Computed values

Cu4Mg2SiGeSe8 (Amm2) by DFT-PBEsol → directionally averaged hole effective mass (harmonic mean) 0.197 m0
GaBAl3N5 (Cm) by PBEsol+D3 (remark: doubtful) → directionally averaged hole effective mass (harmonic mean) 0.841 m0